{"formula": "orthorhombic Li₂La₂Ge₃", "sg": "Cmcm", "case": "crystal structure from r2SCAN, cell edges a, c, b in order of increasing length", "xc": "LAK", "ballistic conductance per unit area across the (001) plane [×10¹⁵ S/m²]": 0.111, "ballistic conductance per unit area across the (100) plane [×10¹⁵ S/m²]": 0.108, "ballistic conductance per unit area across the (010) plane [×10¹⁵ S/m²]": 0.0556, "ballistic conductance per unit area across the (110) plane [×10¹⁵ S/m²]": 0.107, "ballistic conductance per unit area across the (101) plane [×10¹⁵ S/m²]": 0.111, "ballistic conductance per unit area across the (011) plane [×10¹⁵ S/m²]": 0.107}
{"formula": "gaseous SO2Cl2", "xc": "PBE0-D3(BJ)", "central-atom-to-ligand S-O distance [angstrom]": 1.416, "central-atom-to-ligand S-Cl distance [angstrom]": 2.013, "q(S) of the central atom, IAO [e]": 2.06, "atoms-in-molecules (AIM) charge of the central S atom [e]": 2.95}
{"formula": "the gas-phase dissociative electron attachment e⁻ + PbH → Pb⁻ + H", "xc": "r2SCAN-D4//ωB97X-D3(BJ)", "remark": "not checked against measurements", "Eth (thermochemical, 0 K) [eV]": 1.28}
{"formula": "Zr(NEtMe)4 adsorbed on bare Ru(0001)", "case": "molecular adsorption, coverage 0.63 nm⁻²", "xc": "r2SCAN+rVV10", "shortest Zr-Ru bond length between adsorbate and surface [angstrom]": 2.83, "shortest N-Ru bond length between adsorbate and surface [angstrom]": 2.21, "shortest H-Ru bond length between adsorbate and surface [angstrom]": 2.06, "largest-magnitude change in Zr-N bond length on adsorption (signed) [angstrom]": 0.133, "largest-magnitude change in C-H bond length on adsorption (signed) [angstrom]": 0.030, "largest-magnitude change in C-N bond length on adsorption (signed) [angstrom]": 0.024}
{"formula": "interstitial nitrogen at the (113) twin boundary in C54 TiSi₂", "case": "A = 0.72 nm² per solute, unit cell set with c > b > a", "xc": "r²SCAN", "remark": "not checked against measurements; the fracture surfaces are metastable", "Rice-Wang strengthening energy per solute atom (positive = strengthening, negative = embrittling), solute left at its as-cleaved site [eV]": 0.79, "change in work of separation per unit area (solute left in its as-cleaved position) [J/m2]": 0.18, "ΔE_seg,FS of an interstitial solute from bulk TiSi₂, no solute repositioning after cleavage (negative if bound) [eV]": -1.05}
{"formula": "gaseous InCl3(CO)", "case": "name: carbonyltrichloroindium", "xc": "ωB97M-V//ωB97X-D3(BJ)", "remark": "the ion is at best metastable", "proportion of C 2p character in the extra electron's orbital in the optimised anion structure [%]": 42, "proportion of O 2p character in the extra electron's orbital in the optimised anion structure [%]": 21, "proportion of Cl 3p character in the extra electron's orbital in the optimised anion structure [%]": 15, "proportion of In 5s character in the extra electron's orbital in the optimised anion structure [%]": 12, "fraction of the relaxed anion's excess-electron orbital outside the occupied free-atom shells [%]": 6, "root-mean-square radius of the excess electron's orbital at the optimized anion geometry [angstrom]": 2.0}
{"formula": "HfCp(NMe2)3 adsorbed on hydroxylated monoclinic ZrO2(-111), with 4.5 bridging OH per nm²", "case": "molecular adsorption, coverage 0.75 nm⁻²", "xc": "HSE06-D3//r2SCAN+rVV10", "remark": "not checked against measurements; at best metastable, as a reacted form is lower in r2SCAN+rVV10", "adsorption energy E_ads (negative = exothermic) [eV]": -1.51}
{"formula": "Mn_4 on clean monoclinic HfO₂(1̄11)", "case": "lowest-energy isomer identified, without surface reaction", "xc": "HSE06+D3(BJ)//r2SCAN+rVV10", "remark": "the same calculation in r2SCAN+rVV10 missed its lab check", "binding energy per atom relative to free atoms (positive = bound) [eV]": 1.73, "energy cost of dividing into two surface-bound clusters with 2 and 2 atoms [eV]": 1.17}
{"formula": "gaseous In(hmds)⁻", "case": "doublet, anion of: (bis(trimethylsilyl)amido)indium", "xc": "ωB97X-D3(BJ)", "indium–nitrogen distance [angstrom]": 2.297}
{"formula": "beta-Ga2O3", "sg": "C2/m", "case": "vacancy of O next to a vacancy of O, on the O site with 3 Ga neighbours at a mean 1.91 Å and the O site with 3 Ga neighbours at a mean 1.87 Å, net spin 0 μB at charge +2 and 1 μB at charge +1", "xc": "DD-r2SCAN", "remark": "one charge is never the lowest (negative U); the host also self-traps holes; from an extrapolated curve; such barriers missed their lab check, and real ones can be far lower", "Marcus-theory energy barrier to hole capture, initial charge +1 [eV]": 1.57}
{"formula": "gaseous AlMe(NEt2)", "case": "name: (diethylamido)(methyl)aluminium", "xc": "binary-encounter-Bethe (BEB) theory on Hartree-Fock orbitals with an ωB97M-V threshold", "remark": "not checked against measurements", "maximum of the total ionization cross section σ_ion(E) for electron collisions [Å²]": 19.2, "electron kinetic energy at the ionisation cross-section peak (E_peak) [eV]": 70}
{"formula": "cubic aluminum", "sg": "Fm3̄m", "case": "(111) cleavage through a layer of substitutional Cu on Al sites, Γ_Cu = 3.63 nm⁻² (1 per 4 primitive 2D cells), cell charge q = 0, cleaved between atomic planes spaced by 2.30 Å", "xc": "RPBE on rescaled r2SCAN geometries", "remark": "the same calculation in r2SCAN missed its lab check", "E_seg per Cu atom (bulk → relaxed cleavage surface, negative values weaken cohesion) [eV]": 0.02, "relative change in relaxed cleavage energy compared with the pristine crystal [%]": 0.9}
{"formula": "monoclinic AgCuO₂", "sg": "C2/m", "case": "r2SCAN-optimized geometry with lattice parameters b < c < a", "xc": "r2SCAN+SOC + Boltzmann transport with a constant mean free path", "remark": "the same calculation in r2SCAN missed its lab check; its Fermi surface is small, so slight doping could change this greatly; it has a gap, or nearly one, in some functional, so may be no metal; the lattice has imaginary phonons at 295 K in one or more functionals; so anisotropic that a polycrystal's value can lie far from the mean", "ordinary ⟨RH⟩ (295 K, B → 0, orientation average) [×10⁻¹⁰ m³/C]": -22.1}
{"formula": "Al–ligand bond cleavage in adsorbed Al(CH₃CH(CH₂)CH₃)3F yielding surface-bound Al(CH₃CH(CH₂)CH₃)2F and CH₃CH(CH₂)CH₃ fragments on Al-terminated Al₃Ti(110)", "xc": "harmonic transition-state theory on r2SCAN+rVV10//rev-vdW-DF2", "remark": "the same calculation in rev-vdW-DF2 missed its lab check on barriers; an earlier saddle may be higher; only an estimate, as no saddle converged", "log10(k1/s⁻¹), forward step, T = 200 °C": 8.0, "log10(k1/s⁻¹), forward step, T = 300 °C": 9.0, "log10(k1/s⁻¹), forward step, T = 400 °C": 9.7, "log10 of the backward rate constant in site⁻¹ s⁻¹ at 300 °C and unit coverages": 6.4}
{"formula": "net deposition reaction MoF₅ (g) + 5⁄2 CH₃CH(CH₃)OH (g) -> Mo (s) + 5⁄2 CH₃C(CH₃)O (g) + 5 HF (g)", "xc": "ωB97M-V with measured sublimation enthalpies", "remark": "this method missed its lab check", "enthalpy of reaction at 298 K [eV]": 0.91}
{"formula": "HfO₂ (Pca2₁) doped with Ti at 6.25% of the cation sublattice", "case": "ε = 0% (biaxial), (111) film, Hf₃₀Ti₂O₆₄ SQS supercell, uniform P reversal, spacer and polar layers trading places", "xc": "LDA", "remark": "not checked against measurements", "energy barrier for polarization reversal [meV per formula unit]": 101.4, "E_reversed − E_initial (dopants fixed in place) [meV per formula unit]": 0.0, "spontaneous polarization Ps (half the switched charge along c) [μC/cm2]": 57.6}